DFT results

BEEF-vdW run on ZnIn4N4S (R3m, #160) finished: calculated band gap = 0.00 eV
PBEsol run on MgGa2SnN4 (Pmm2, #25) finished: calculated band gap = 0.44 eV
LDA run on CsRbTeF6 (P3, #143) finished: calculated band gap = 4.13 eV
WC run on Zr2CuAs4 (P-4m2, #115) finished: calculated band gap = 0.00 eV
r2SCAN run on In4LaY (F-43m) finished: calculated band gap = 0.00 eV
MN12-SX run on C2HgN2S2 (P2_1/c, #14), constrained to the C2HgN2Se2 lattice finished: calculated band gap = 3.88 eV
HSE06 run on In3Ga2P2Sb3 (C2), -1.6% biaxial strain in the (010) plane finished: calculated band gap = 0.87 eV
vdW-DF3-opt2 run on CsNa2RhCl6 (R-3, #148), constrained to the CsAg2RhCl6 lattice finished: calculated band gap = 1.90 eV
r2SCAN run on Rb2KNaAu4Se2S2 (Imm2, #44) finished: calculated band gap = 2.08 eV
HSE06 run on ZrPt7 (Fm-3m, #225) finished: calculated band gap = 0.00 eV
GW (G0W0 from r²SCAN) run on ZrSe2I2 (C2/m, #12) finished: calculated band gap = 2.31 eV
r2SCAN run on BeHgZnSe3 (Imm2, #44), constrained to the BeHgZnS3 lattice finished: calculated band gap = 1.57 eV